alpha-Al₂O₃, complex formed by a Si dopant on an Al site and a C dopant on an Al site (Si_Al–C_Al), charge -1, C1 symmetry, local vibrational mode: the 3rd highest of 5 by PBEsol at r²SCAN's lattice (remark: its lab check passed, but had no case like this) → harmonic vibrational wavenumber 990 cm^-1